amorphous SiO$_{2}$ with a surface OH density of 4.1 nm⁻², band of the Si-O stretch of O bonded to Hf and Si (the lower in wavenumber of 2 such; one mode per cell) at the reacting site after the step (O)2Hf(NEtMe)2* + H2O → (O)2Hf(NEtMe)(OH)* + HNEtMe (earlier: Hf(NEtMe)4 binds at O-H and loses NEtMe as HNEtMe, then the grafted group loses NEtMe as HNEtMe to another O-H), cell area 1.5 nm²; rev-vdW-DF2 (remark: one small patch, and a learned potential made the glass; the product may have lower forms); mean length of the stretching bonds 1.615 Å
β-Si3N4(0001) with 6.0 NH2 and 6.0 NH per nm², band of the Si-N stretch of NH bonded to Ru and Si (one mode per cell) at the reacting site after the step N-H* + RuCp2 → N-Ru(C5H5)* + CpH, 1.5 nm² cell; rev-vdW-DF2 (remark: the product may have lower forms); mean length of the stretching bonds 1.717 Å